compound; space group; case; method; remark; result
wurtzite GaN; P63mc; Si on N's site, net spin 0 μB at charge +5 and 1 μB at charge +4; HISS; "it has rearranged away from the named sites; one charge is never the lowest (negative U); the same atoms are lower as another defect; an unsure charge correction; the carrier changes its orbital on the way; from an extrapolated curve; such barriers missed their lab check, and real ones can be far lower"; classical capture barrier from the configuration-coordinate curves (electron capture at charge +5) 2.07 eV
monoclinic hafnia; -; Ag-on-Hf substitution (AgHf), spin state with total moment 1 μB for defect charge +2 and 0 μB for defect charge +1, metastable form of the defect at charge +1; HISS; "the host also self-traps holes; such barriers missed their lab check, and real ones can be far lower"; "classical capture barrier from the configuration-coordinate curves (hole capture at charge +1) 0.06 eV; Marcus capture barrier (hole capture at charge +1) 0.06 eV"
zircon-type hafnium orthosilicate; -; P-on-Si substitution (PSi), μ_tot(q = -4) = 1 μB, μ_tot(q = -5) = 0 μB; DFT-HSE06; "it has rearranged away from the named sites; one charge is never the lowest (negative U); an unsure charge correction; one vibration describes it poorly; such barriers missed their lab check, and real ones can be far lower"; "classical capture barrier from the configuration-coordinate curves (electron capture at charge -4) 0.52 eV; Marcus capture barrier (electron capture at charge -4) 0.17 eV"
alpha-quartz silicon dioxide; -; P-on-Si substitution (PSi), spin state with total moment 1 μB for defect charge 0 and 0 μB for defect charge -1, metastable form of the defect at charge -1; DFT-r2SCAN; "one charge is never the lowest (negative U); such barriers missed their lab check, and real ones can be far lower"; "classical capture barrier from the configuration-coordinate curves (electron capture at charge 0) 0.00 eV; Marcus capture barrier (electron capture at charge 0) 0.00 eV; classical capture barrier from the configuration-coordinate curves (hole capture at charge -1) 1.71 eV; Marcus capture barrier (hole capture at charge -1) 1.06 eV"
4H-silicon carbide; P63mc; Pt-on-Si substitution (PtSi), at a hexagonal (h) Si lattice site, total spin moment 1 μB in the +1 charge state and 2 μB in the 0 charge state; DFT-HSE06; "the spin is unsure; from an extrapolated curve; such barriers missed their lab check, and real ones can be far lower"; "classical capture barrier from the configuration-coordinate curves (electron capture at charge +1) 2.34 eV; classical capture barrier from the configuration-coordinate curves (hole capture at charge 0) 0.72 eV"
beta-silicon nitride; P63/m; Pt-on-Si substitution (PtSi), μ_tot(q = +1) = 1 μB, μ_tot(q = 0) = 0 μB; DFT-r2SCAN; such barriers missed their lab check, and real ones can be far lower; "classical capture barrier from the configuration-coordinate curves (hole capture at charge 0) 0.00 eV; Marcus capture barrier (hole capture at charge 0) 0.00 eV"
diamond cubic Si; Fd-3m; interstitial vanadium (V, which isn't a vacancy), net spin 4 μB at charge +1 and 5 μB at charge 0; DD-r²SCAN; "the spin is unsure; this level is far from its measurements; such barriers missed their lab check, and real ones can be far lower"; "classical capture barrier from the configuration-coordinate curves (electron capture at charge +1) 0.87 eV; Marcus capture barrier (electron capture at charge +1) 0.64 eV"
β-Ga2O3; C2/m; Li on Ga's site, on the Ga site with 4 O neighbours at a mean 1.84 Å, net spin 1 μB at charge -1 and 0 μB at charge -2, in a metastable form at charge -2; DD-r²SCAN; "the host also self-traps holes; from an extrapolated curve; such barriers missed their lab check, and real ones can be far lower"; classical capture barrier from the configuration-coordinate curves (hole capture at charge -2) 0.43 eV
monoclinic InGaZnO4 (IGZO); P2/m; N-on-O substitution (NO), ordered cation arrangement, at the O site with 2 Ga and 2 Zn nearest neighbours, mean distance 1.99 Å, net magnetization 2 μB in charge state +1 and 1 μB in charge state 0, metastable structure in charge state 0; HISS; "one charge is never the lowest (negative U); such barriers missed their lab check, and real ones can be far lower"; "classical capture barrier from the configuration-coordinate curves (electron capture at charge +1) 0.54 eV; Marcus capture barrier (electron capture at charge +1) 0.75 eV; classical capture barrier from the configuration-coordinate curves (hole capture at charge 0) 0.04 eV; Marcus capture barrier (hole capture at charge 0) 0.02 eV"
orthorhombic Si2N2O (disilicon dinitride oxide); Cmc21; N vacancy (VN), μ_tot(q = -1) = 0 μB, μ_tot(q = -2) = 1 μB; DFT-HSE06; such barriers missed their lab check, and real ones can be far lower; "classical capture barrier from the configuration-coordinate curves (electron capture at charge -1) 0.06 eV; Marcus capture barrier (electron capture at charge -1) 0.06 eV"
zinc blende gallium(III) phosphide; -; Au-on-Ga substitution (AuGa), μ_tot(q = 0) = 2 μB, μ_tot(q = -1) = 1 μB; HISS; "the spin is unsure; from an extrapolated curve; such barriers missed their lab check, and real ones can be far lower"; classical capture barrier from the configuration-coordinate curves (hole capture at charge -1) 0.42 eV
wurtzite aluminum nitride; P63mc; Be–vacancy complex (BeAl–VAl), spin state with total moment 1 μB for defect charge +1 and 0 μB for defect charge 0, metastable form of the defect at charge +1; DD-r²SCAN; "the same atoms are lower as another defect; may be a broken-symmetry spin state; the spin is unsure; the carrier changes its orbital on the way; from an extrapolated curve; such barriers missed their lab check, and real ones can be far lower"; classical capture barrier from the configuration-coordinate curves (hole capture at charge 0) 0.00 eV